Nb5Si4 (P41212, tetragonal) by r2SCAN -> mean atomic volume 15.8 Å³ per atom
Y4HfIr5 (P4/mmm, tetragonal), V_Y⁰ by r2SCAN -> net moment change per monovacancy (ΔM_vac) 0.00 μ_B
Mn5Ge(0001) slab (P-3m1, trigonal), slab: large by BEEF-vdW, on RPBE's structures (remark: relaxed again to a volume 13% smaller than its try's) -> H adsorption energy (BEEF-vdW) -0.25 eV, CH3 adsorption energy (BEEF-vdW) 0.34 eV, difference in adsorption energies (H minus CH3) at the BEEF-vdW level -0.59 eV
Zn2HfO4 (P4122, tetragonal) by r2SCAN -> hole self-trapping energy 0.524 eV, STH level depth 1.37 eV
RaPt5 (P6/mmm, hexagonal) by r2SCAN -> mean energy for a set of vacant lattice sites 1.10 eV
NaCaBr3(10-10) slab (R-3, rhombohedral), atoms: as cut by r2SCAN+rVV10 -> semilocal ionisation potential IP = E_vac − E_V 5.87 eV, semilocal EA 0.55 eV
Pu2In3Bi3 (Pmmm) by r2SCAN -> largest site-resolved magnetic moment 5.34 μ_B, magnetization 0.00 T, absolute DOS spin polarization at E_F 0.00 %, FM stabilisation energy against the most favourable competing order -69 meV per magnetic atom
CsNdS2 (R-3m, rhombohedral) by r2SCAN+rVV10 -> bulk modulus K 44 GPa
Sr2BN2F (Pnma, orthorhombic) by HSE06 -> formation enthalpy -1.88 eV per atom
Sm2Rh3Zn (R-3m) by r2SCAN -> shear modulus G 43 GPa, elastic modulus 118 GPa
LaPr15I16O80 (C2) by r2SCAN -> formation enthalpy -1.56 eV per atom
Ag8Cd16Al7SbS32 (I-42m, tetragonal) by HSEsol -> mean atomic volume 23.0 Å³ per atom